GGA-PBEsol gives ScZrS₂ (space group P6₃/mmc) a B_0 of 128 GPa. r²SCAN+U predicts that NiPtO₃ (space group R3c) has a B_0 of 223 GPa. GGA-PBEsol predicts that Sc4AsSe3 (space group P-3m1) has a B_0 of 91 GPa. r²SCAN+U gives TiO (space group I4/mmm) a B_0 of 170 GPa. r²SCAN predicts that Y₅Bi₃O₁₂ (space group Im-3m) has a B_0 of 108 GPa. r²SCAN predicts that YCoC₂ (space group Amm2) has a B_0 of 179 GPa. r²SCAN gives Nb₃B₂ (space group P4/mbm) a B_0 of 245 GPa. r²SCAN gives KSrBi (space group Pnma) a B_0 of 19 GPa.